DFT results

Crystal & Space group & Case & Method & Remark & Result \\
\hline
BaPb2GaO4F & I4/mcm & - & DFT (PBEsol) & - & volume per atom 15.3 Å^3/atom \\
tetragonal WGe & P4/nmm, No. 129 & - & DFT (PBEsol) & - & calculated bandgap energy 0.00 eV \\
monoclinic Li2NiBr5 & Cm, No. 8 & (010) biaxial strain, ε = -0.8% & DFT (PBEsol) & - & volume per atom 24.3 Å^3/atom \\
monoclinic C4H7N3S2 & P21/c, No. 14 & - & r2SCAN+D3(BJ) & doubtful: the cells may differ in a second way, such as a distortion that only some of them made, so their differences needn't come from the stated change & directional harmonic mean hole mass ⟨1/mh*⟩⁻¹ 1.293 mₑ \\
cubic Ba2SrMoO6 & Fm-3m, No. 225 & - & HSE12s & - & volume per atom 15.6 Å^3/atom \\
tetragonal VTiTaO6 & P42nm, No. 102 & - & r2SCAN meta-GGA & - & enthalpy of formation -3.10 eV/atom \\
Ca4Ir2Co2AlGa & C2 & - & MACE-MPA-0 (machine-learned potential) & - & lowest ω_opt(Γ) (< 0 if imaginary) 61.38 cm⁻¹ \\
monoclinic MoW5Ir4Ni2 & Cm, No. 8 & (001) biaxial strain, ε = +1.2% & r2SCAN meta-GGA & - & a-axis length 27.03 Å; cell parameter along the b axis 2.787 Å; c-axis length 4.725 Å; volumetric mass density 18.04 g cm⁻³; average distance from each atom to its closest neighbor 2.689 Å; minimum first-shell coordination distance d_min of Ni 2.633 Å \\
tetragonal Y2Co4Si3P & P4mm, No. 99 & -2% uniaxial deformation along [110] & r2SCAN meta-GGA & - & density of states within about 0.2 eV of the Fermi energy 0.465 states/eV per atom; electron spin polarization in an energy window around EF 21.87 %; largest local spin magnetic moment μ_spin 0.598 μB; E_strain 4.458 meV per atom; σ (uniaxial, tension positive) -5.038 GPa \\
C10H10Cl2CdN6O2 & P-1 & -1.2% biaxial strain in the (001) plane & r2SCANh & - & calculated bandgap energy 3.66 eV \\
orthorhombic Cu2Au3Sb & Cmmm, No. 65 & - & BEEF-vdW & - & volume per atom 17.9 Å^3/atom \\
orthorhombic ordered Hf0.75Ti0.25O2 & Cmmm, No. 65 & - & DFT (PBEsol) & - & me* 1.31 mₑ \\